DFT results

Within r2SCAN+rVV10 with HSE06 band edges, yttrium fluorosulfide (0001)/barium zincate (10-10) is found to have a valence band step from the substrate to the film of 0.300 eV and a conduction band step from the substrate to the film of -0.147 eV.
I-42d ZnSiAs2(100) on Fm-3m BaTe(100) was studied in r2SCAN+rVV10 with HSE06 band edges, where its valence band step from the substrate to the film equals 0.381 eV and its conduction band step from the substrate to the film equals 0.0316 eV.
Ba2NF(0001) covered by Nb2B3(010) was studied in r2SCAN+rVV10, where its shortest nearest-neighbour distance across the interface equals 2.10 angstrom and its interface dipole equals 1.86 eV.
Within DFT (r2SCAN), InTi6Zn [No. 200] is found to have a net magnetization of 0.00 μ_B/atom.
Within r2SCAN+rVV10, P63mc InN(10-10) on Fm-3m AgCl(100) is found to have an interfacial work of separation of 1.07 J m-2, a shortest nearest-neighbour distance across the interface of 2.21 angstrom and an interface dipole of -0.0280 eV.
LaScO3/CaZr0.75Ti0.25O3 on CaZr0.75Ti0.25O3(001) was studied in a dielectric-dependent hybrid + SOC (remark: this method failed a lab check: barrier for electrons), where its conduction band step from the first layer to the second layer equals -1.58 eV.
zinc selenide (110) covered by potassium tantalate (110) was studied in r2SCAN+rVV10, where its interfacial work of separation equals 0.869 J m-2, its shortest nearest-neighbour distance across the interface equals 2.05 angstrom and its interface dipole equals -1.93 eV.
gallium arsenide (111)B covered by lanthanum bromide (10-10) was studied in r2SCAN+rVV10, where its interfacial work of separation equals 0.0698 J m-2, its shortest nearest-neighbour distance across the interface equals 2.63 angstrom and its interface dipole equals -0.270 eV.
Ga2GeMgO6 [No. 14] was studied in hybrid DFT (HSE06), where its calculated VBM–CBM gap equals 4.10 eV.
R-3m Y2C(0001) on R-3c RhF3(0001) was studied in r2SCAN+rVV10 with HSE06 band edges (remark: this method failed a lab check: a barrier's change between two metals on one substrate), where its n-type Schottky barrier equals 1.18 eV and its p-type Schottky barrier equals 2.02 eV.
Within r2SCAN with HSE06 band edges, CoW deposited on zirconia (remark: a learned potential made the glass; doubtful) is found to have a p-type Schottky barrier of 3.65 eV.
CuBS2(110) covered by copper indium diselenide (110) was studied in r2SCAN+rVV10, where its interfacial work of separation equals 0.299 J m-2, its shortest nearest-neighbour distance across the interface equals 2.48 angstrom and its interface dipole equals 0.428 eV.
zirconium triselenide (001) covered by barium germanate (001) was studied in r2SCAN+rVV10, where its interfacial work of separation equals 0.316 J m-2, its shortest nearest-neighbour distance across the interface equals 2.97 angstrom and its interface dipole equals -0.125 eV.
Within DFT (r2SCAN), AsBaFZn [No. 129] is found to have a mass density of 5.75 g/cm³, an E_compound − E_competing phases of -25 meV per atom and an atomization energy per atom of 3.93 eV per atom.
InGa3N4(010) [wurtzite (11-20)]/SrTiN2(001) was studied in r2SCAN+rVV10 with HSE06 band edges, where its valence band step from the substrate to the film equals 0.589 eV and its conduction band step from the substrate to the film equals 0.860 eV.
the PtCoO2(01-12)/InGaO3(11-20) interface was studied in r2SCAN+rVV10 with HSE06 band edges (remark: this method failed a lab check: a barrier's change between two metals on one substrate), where its n-type Schottky barrier equals 0.718 eV and its p-type Schottky barrier equals 2.58 eV.
Within DFT (r2SCAN), La3CS2 [Fddd] is found to have a mean atomic volume of 24.2 A^3/atom.
Within r2SCAN+rVV10, rubidium bromide (100) covered by yttrium platinum antimonide (110) is found to have an interfacial work of separation of 0.495 J m-2, a shortest nearest-neighbour distance across the interface of 3.07 angstrom and an interface dipole of 2.01 eV.
Within r2SCAN+rVV10, R3m InSe(0001) on R-3m KHoS2(0001) is found to have an interfacial work of separation of 0.242 J m-2, a shortest nearest-neighbour distance across the interface of 3.50 angstrom and an interface dipole of 2.01 eV.
cesium dichloroiodide (01-12) covered by zinc germanium arsenide (101) was studied in r2SCAN+rVV10, where its interfacial work of separation equals 0.525 J m-2, its shortest nearest-neighbour distance across the interface equals 2.25 angstrom and its interface dipole equals -0.959 eV.
molybdenum(110) deposited on yttrium fluoride (111) was studied in r2SCAN+rVV10 with HSE06 band edges, where its n-type Schottky barrier equals 3.67 eV.
yttrium fluorosulfide (0001) covered by bcc tungsten(110) was studied in r2SCAN+rVV10 (remark: this method failed a lab check: work of separation), where its interfacial work of separation equals 0.854 J m-2.
P-3m1 Sb2Te(0001) on Cm AlGa3N4(010) [wurtzite (11-20)] was studied in r2SCAN+rVV10, where its shortest nearest-neighbour distance across the interface equals 2.29 angstrom and its interface dipole equals -0.387 eV.
Within r2SCAN+rVV10 with HSE06 band edges, P63/m Ba4Ta2O9(10-12) on P42/mnm TiO2(110) is found to have a valence band step from the substrate to the film of 0.507 eV and a conduction band step from the substrate to the film of 2.73 eV.
Within HSE06 + SOC, Si0.09375Ge0.90625/Si0.21875Ge0.78125 on Si0.09375Ge0.90625(001) is found to have a conduction band step from the first layer to the second layer of -0.0272 eV, a valence band step from the second layer to the first layer of 0.0804 eV, a calculated band gap Eg of the first layer of 0.811 eV and a calculated band gap Eg of the second layer of 0.864 eV.
R-3c GaF3(10-14) on Fd-3m Ge(110) was studied in r2SCAN+rVV10, where its interfacial work of separation equals 1.02 J m-2, its shortest nearest-neighbour distance across the interface equals 1.95 angstrom and its interface dipole equals 2.63 eV.
tin disulfide (0001) covered by aluminum arsenate (0001) was studied in r2SCAN+rVV10, where its interfacial work of separation equals 0.322 J m-2, its shortest nearest-neighbour distance across the interface equals 2.45 angstrom and its interface dipole equals 0.576 eV.
Within r2SCAN+rVV10, P-3m1 Ta2C(0001) on Fm-3m Cu(111) is found to have an interfacial work of separation of 4.50 J m-2, a shortest nearest-neighbour distance across the interface of 2.50 angstrom and a junction contact potential of 0.128 eV.
the CaFI/palladium disulfide vdW heterojunction was studied in HSE06 with r2SCAN's spin-orbit shift, where its calculated band gap Eg of the bottom layer equals 2.21 eV and its calculated band gap Eg of the top layer equals 5.25 eV.
Within DFT (r2SCAN), Co2FeGe3 [No. 65] is found to have a mass density of 7.67 g/cm³, an E_compound − E_competing phases of 126 meV per atom, an atomization energy per atom of 4.30 eV per atom and a density of states at the Fermi energy of 0.49 per eV per atom.
bismuth(0001) deposited on zirconium carbide (001) was studied in r2SCAN+rVV10, where its interfacial work of separation equals 0.660 J m-2, its work of adhesion (capped at twice the metal surface energy) equals 0.622 J m-2, its Young's contact angle equals 0 degrees and its interfacial distance equals 2.89 angstrom.
R-3m Ge4As2Te7(0001) on F-43m InP(111)A, fit 2 was studied in r2SCAN+rVV10, where its interfacial work of separation equals 0.445 J m-2, its shortest nearest-neighbour distance across the interface equals 3.11 angstrom and its interface dipole equals -0.195 eV.